First-principles data

Task: estimate the r2SCAN+rVV10//rev-vdW-DF2 result for F elimination from adsorbed PtF6 to adsorbed PtF5 on Si-terminated PtSi(011) (lattice axes b < a < c) carrying 5.7 Cl/nm² (1.58 nm² surface supercell) (remark: the same calculation in rev-vdW-DF2 missed its lab check on clean surfaces' barriers; the surface itself rearranges; the layer rearranges into a higher form than its reference, and a lower one may exist; an adsorbed state may be short-lived; no saddle, as the path falls straight to the products; further bonds break past the saddle).
Answer: forward barrier on the proposed reaction coordinate, measured from the adsorbed reactant 0.05 eV